First-principles data

compound	method	remark	static dielectric constant
Si–Zr–Ca–O glass (21.8 at.% Si, 7.7 at.% Zr, 5.6 at.% Ca and 64.8 at.% O)	r2SCAN	a learned potential made the glass	7.24
amorphous Sb5Se95	r2SCAN	a learned potential made the glass	9.17
Hf–Zr–La–Mg–O glass (13.7 at.% Hf, 10.5 at.% Zr, 7.6 at.% La, 4.3 at.% Mg and 64 at.% O)	r2SCAN	a learned potential made the glass	22.1
InGeSe glass (atomic ratio In:Ge:Se = 6:23:71)	r2SCAN	a learned potential made the glass	9.38
Al–Si–Hf–O glass (26.8 at.% Al, 8.3 at.% Si, 2.6 at.% Hf and 62.2 at.% O)	r2SCAN	a learned potential made the glass	7.97
Si–Mg–Al–Ca–O glass (19.5 at.% Si, 8.8 at.% Mg, 8 at.% Al, 1.9 at.% Ca and 61.8 at.% O)	r2SCAN	a learned potential made the glass	6.78
Zn–Zr–Ga–Sn–O glass (20.2 at.% Zn, 11.5 at.% Zr, 6.6 at.% Ga, 2.9 at.% Sn and 58.8 at.% O)	r2SCAN	a learned potential made the glass	17.2
Zr–Mg–O–N glass (23.6 at.% Zr, 20.9 at.% Mg, 29.9 at.% O and 25.5 at.% N)	r2SCAN	a learned potential made the glass	20.8
Ta–Hf–Ti–O glass (18.7 at.% Ta, 6 at.% Hf, 5.4 at.% Ti and 69.8 at.% O)	r2SCAN	a learned potential made the glass	20.3
Al–Ti–Y–O glass (22.5 at.% Al, 9.2 at.% Ti, 6.5 at.% Y and 61.8 at.% O)	r2SCAN	a learned potential made the glass	13.4
Sn–Zn–Zr–Hf–O glass (12.2 at.% Sn, 11.1 at.% Zn, 8.5 at.% Zr, 5.2 at.% Hf and 63 at.% O)	r2SCAN	a learned potential made the glass	17.8
amorphous Al43Si31La26 oxide	r2SCAN	a learned potential made the glass	11.4
GeAsSe glass (atomic ratio Ge:As:Se = 17:8:75)	r2SCAN	a learned potential made the glass	8.40
In–Sn–Si–O glass (17 at.% In, 11.2 at.% Sn, 8 at.% Si and 63.8 at.% O)	r2SCAN	a learned potential made the glass	13.3
Si–Zr–O–N glass (32.4 at.% Si, 1.7 at.% Zr, 61.3 at.% O and 4.6 at.% N)	r2SCAN	a learned potential made the glass	4.62
Al–Hf–Lu–O glass (15.8 at.% Al, 11.3 at.% Hf, 10.6 at.% Lu and 62.3 at.% O)	r2SCAN	a learned potential made the glass	13.2
In–Ga–Zn–O glass (22.5 at.% In, 13.5 at.% Ga, 4.9 at.% Zn and 59 at.% O)	r2SCAN	a learned potential made the glass	15.7
Si–Y–O glass (30.2 at.% Si, 3.7 at.% Y and 66 at.% O)	r2SCAN	a learned potential made the glass	5.14
Sn–Ga–Zn–O glass (19.9 at.% Sn, 13.2 at.% Ga, 3.7 at.% Zn and 63.2 at.% O)	r2SCAN	a learned potential made the glass	12.9
Zr–Sc–O glass (31.6 at.% Zr, 2 at.% Sc and 66.3 at.% O)	r2SCAN	a learned potential made the glass	23.4
amorphous Zn49In38Sn13 oxide	r2SCAN	a learned potential made the glass	14.6
amorphous Sb19S31Te28Se22	r2SCAN	a learned potential made the glass	22.8
La–Hf–Sc–O–N glass (26.2 at.% La, 10 at.% Hf, 7.4 at.% Sc, 28.2 at.% O and 28.2 at.% N)	r2SCAN	a learned potential made the glass	24.9
amorphous Ta64Ti31Hf5 oxide	r2SCAN	a learned potential made the glass	20.7